- surface reaction MoO(OH)I2(ads) + H(ads) → MoOI2(ads) + H2O(ads) on Mo(110): r2SCAN+rVV10//rev-vdW-DF2 (remark: the same calculation in rev-vdW-DF2 missed its lab check; only an estimate, as no saddle converged; further bonds break past the saddle) activation energy relative to the separately adsorbed reactants 1.49 eV
- an isolated pair of neutral Ru and Ba atoms, lowest electronic state found, relative to the separate atoms: scalar-relativistic MP2 (remark: not checked against measurements) energy relative to the separated atoms at R = 1.5 Å 20.78 eV